Computed values

scalar-relativistic CCSD(T) gives an isolated pair of neutral B and Fe atoms (lowest electronic state found, head-on collision, by centre-of-mass energy) (remark: not checked against measurements) a closest-approach distance at 1 eV of 1.311 Å, a closest-approach distance at 3 eV of 1.227 Å, a closest-approach distance at 10 eV of 1.066 Å, a closest-approach distance at 30 eV of 0.886 Å, a closest-approach distance at 100 eV of 0.678 Å and a closest-approach distance at 300 eV of 0.4964 Å. scalar-relativistic r2SCAN gives a neutral N atom interacting with a neutral S atom in vacuum (b = 0 trajectory on the lowest electronic state found, as a function of relative translational energy) (remark: not checked against measurements) a closest-approach distance at 1 eV of 1.168 Å, a closest-approach distance at 3 eV of 1.133 Å, a closest-approach distance at 10 eV of 1.049 Å, a closest-approach distance at 30 eV of 0.922 Å, a closest-approach distance at 100 eV of 0.731 Å and a closest-approach distance at 300 eV of 0.505 Å.